ZrSbSe4 (space group C2/m); r2SCAN+rVV10; mean Bader charge (Zr) 2.03 e; mean Bader charge (Sb) 1.15 e; mean Bader charge (Se) -0.79 e
C5H8O3S2 (space group P21/c); r2SCAN+rVV10; mean electron mass 2.50 m_e